With PBEsol, we obtain for the (110) surface plane of MgCdSSe [Pmn2₁] (10.8-Å-thick slab) an electron affinity of 4.09 eV.
Calculations on the (112̄0) surface plane of hexagonal lanthanum oxysulfide [P3̄m1] (4.0-Å-thick slab) with LDA yield an electron affinity of 2.13 eV.
With optB88-vdW, we obtain for the (112̄0) surface plane of BaSrNCl [R3m] (11.8-Å-thick slab) an electron affinity of 1.84 eV.
With r²SCAN+rVV10, we obtain for the (010) surface plane of rubidium silver chloride Rb₂AgCl₇ [C2/m] (10.3-Å-thick slab) an electron affinity of 6.32 eV.
With BLYP, we obtain for the (112̄0) surface plane of KNCO [R3m] (8.3-Å-thick slab) an electron affinity of 0.91 eV.
With PBEsol, we obtain for the (001) surface plane of potassium mercury chloride K₂HgCl₄ [C2/m] (6.9-Å-thick slab) an electron affinity of 2.86 eV.
With PBEsol, we obtain for the (010) surface of PbCuF4 [C2/m] (11.5 Å film) (remark: doubtful: the cells may differ in a second way, such as a distortion that only some of them made, so their differences needn't come from the stated change) an electron affinity of 6.50 eV.
Calculations on a sheet of In2Si2P3Br3 with PBEsol (remark: doubtful) yield an electron affinity of 4.21 eV.
With PBEsol, we obtain for a (100) film of EuZnSbF (about 8 Å thick, with P for the outermost Sb) an electron affinity of 2.27 eV.
With WC, we obtain for the (001) surface plane of low-cristobalite beryllium fluoride (9.9-Å-thick slab) an electron affinity of 1.92 eV.
Calculations on the (110) surface plane of rock-salt strontium sulfide [Fm3̄m] (4.2-Å-thick slab) with rVV10 yield an electron affinity of 2.27 eV.
With N12, we obtain for a nanosheet of vanadium pentoxide (V₂O₅) [P2₁/c] (2-layer stack) an electron affinity of 6.41 eV. As measured, V2O5 (Pmmn) has an electron affinity of 6.46 eV.